Al2InGaSe6 [R3] was studied in r2SCAN+rVV10, where its electron band mass equals 0.07 m_0. ordered W<sub>0.25</sub>Mo<sub>0.75</sub>S<sub>0.75</sub>Te<sub>1.25</sub> [Pm, #6] (biaxially strained by +1.6% in the (001) plane) was studied in DFT-PBE, where its electron band mass equals 0.67 m_0. A 2D sheet of ordered InTe<sub>0.5</sub>Se<sub>0.5</sub> (biaxial in-plane strain ε = +2%) was studied in DFT (LDA), where its electron band mass equals 0.37 m_0. NaMgLaMoO6 [F-43m] was studied in revTPSS, where its electron band mass equals 1.01 m_0. Within r2SCAN+D3(BJ), BiAsSe2Te [R3m] (remark: doubtful) is found to have an electron band mass of 0.14 m_0. KYHf<sub>2</sub>O<sub>6</sub> [Amm2, #38] (in the KLaHf<sub>2</sub>O<sub>6</sub> lattice) was studied in RPBE, where its electron band mass equals 1.22 m_0. RbAgO [I4/mmm, #139] (-1.5% biaxial strain parallel to (001), zero out-of-plane strain) was studied in DFT-r2SCAN, where its electron band mass equals 0.56 m_0. Within DFT-PBE, ordered Sn<sub>0.25</sub>Si<sub>0.25</sub>Ge<sub>0.5</sub> [I-42d, #122] (biaxially strained by -3% in the (001) plane) (remark: doubtful) is found to have an electron band mass of 0.25 m_0. SiC [P-6m2, #187] (uniaxial ε_[1-100] = +2%, ε<sub>⊥</sub> = 0) was studied in r2SCAN+rVV10, where its electron band mass equals 0.41 m_0. In the lab, unstrained SiC (α, wurtzite, P63mc) shows an electron mass of 0.6 m_e. Within DFT-PBE, ordered LiTa<sub>0.5</sub>Nb<sub>0.5</sub>O<sub>3</sub> [P4/m, #83] is found to have an electron band mass of 0.45 m_0. Na<sub>2</sub>AgBi<sub>3</sub>S<sub>6</sub> [C2/m, #12] (biaxially strained by -1% in the (001) plane) was studied in DFT-r2SCAN, where its electron band mass equals 0.26 m_0. Cd3SeTe2 [Imm2] was studied in DFT-PBE, where its electron band mass equals 0.04 m_0. ordered In<sub>0.25</sub>Ga<sub>0.75</sub>Te [P3m1, #156] was studied in PBE+D3(BJ) (remark: doubtful: the gap is so narrow that the bands may be inverted), where its electron band mass equals 0.36 m_0. Within DFT (LDA), ordered ZnS<sub>0.5</sub>Se<sub>0.5</sub> [P3m1, #156] (biaxially strained by +1.5% in the (0001) plane) is found to have an electron band mass of 0.14 m_0. ordered In<sub>0.5</sub>Al<sub>0.5</sub>ScO<sub>3</sub> [R3, #146] (biaxially strained by +0.5% in the (0001) plane) was studied in DFT-PBE, where its electron band mass equals 0.49 m_0. La<sub>2</sub>ScAlO<sub>6</sub> [P4/mbm, #127] was studied in DFT-PBEsol, where its electron band mass equals 0.68 m_0.